DFT results

Q: What does r2SCAN give for monoclinic LaVO4?
A: The heat of formation is -3.28 eV/atom.

Task: estimate the r2SCAN+rVV10 result for Tl2GeS3 (space group P-1, #2).
Answer: heat of formation -0.50 eV/atom